DFT results

Crystal, Symmetry, Case, Method, Remark, N(E) within ~0.2 eV of EF [states/eV per atom]
HfZr2TiSi4, Pmm2, -, DFT (PBEsol), -, 0.421
AsTe, P63/mmc, started as wurtzite, DFT (PBEsol), doubtful, 0.571
trigonal NbLiNaSe2, "P3m1, no. 156", -, DFT (PBEsol), -, 0.448
cubic ordered Ba0.5Sr0.5TaO3, "Fm-3m, no. 225", -, rSCAN, -, 0.226